[r2SCAN molecular dynamics] a-SiO2 with 1.4 free OH/nm², one impact of a neutral 25 eV Xe atom, normally incident, aimed 0.34 Å from O at depth 0.6 Å and 1.46 Å from Si at depth 1.2 Å, substrate temperature 0 K, depths relative to the highest substrate atom, negative above it (remark: one trajectory, not a mean; a learned potential made the glass): depth of the projectile (at 1.3 fs) = -3.08 Å, depth of the projectile (at 11.8 fs) = -2.44 Å, depth of the projectile (at 22.3 fs) = -1.81 Å, depth of the projectile (at 34.3 fs) = -1.13 Å, depth of the projectile (at 37.3 fs) = -0.97 Å, depth of the projectile (at 47.8 fs) = -0.49 Å
[r2SCAN molecular dynamics] bare Si(100) p(2x2) slab with tilted dimers, one impact of a neutral 50 eV Xe atom, normal impact on a slab at 0 K, aimed 0.1 Å away from the topmost Si, with a top Si atom 0.10 Å off the incident axis and another Si, 1.4 Å deep, 1.82 Å off it, taken when the force acting on the projectile is strongest (remark: the slab is thin for this impact; one trajectory, not a mean): depth of the projectile (below the host's highest atom, negative above it) = -1.42 Å
[r2SCAN molecular dynamics] bare (100)-oriented TiN surface, one impact of a neutral 5 eV F atom, incidence angle 0°, b = 1.08 Å from the topmost N and b = 1.12 Å from Ti 0.2 Å below the top, T_slab = 0 K, depth below the uppermost host atom, negative above (remark: one trajectory, not a mean): depth of the projectile (at 50.8 fs) = -1.52 Å, depth of the projectile (at 62 fs) = -1.85 Å, depth of the projectile (at 86.3 fs) = -2.21 Å, depth of the projectile (at 122.5 fs) = -1.77 Å, depth of the projectile (at 228.9 fs) = -1.57 Å, depth of the projectile (at 304.7 fs) = -1.88 Å
[r2SCAN molecular dynamics] reconstructed amorphous Al2O3 with F, one impact of a neutral 50 eV Ar atom, θ_in = 0°, aimed 0.1 Å from the topmost atom, here F, along a line 0.07 Å from F 1.3 Å above the top and 0.98 Å from Al in the top level, surface at 0 K, depth below the host's top atom, negative if above (remark: one trajectory, not a mean; a learned potential made the glass): depth of the projectile (at 0.8 fs) = -4.54 Å, depth of the projectile (at 5 fs) = -3.89 Å, depth of the projectile (at 9.2 fs) = -3.25 Å, depth of the projectile (at 14.3 fs) = -2.52 Å, depth of the projectile (at 16.2 fs) = -2.32 Å, depth of the projectile (at 22.5 fs) = -1.89 Å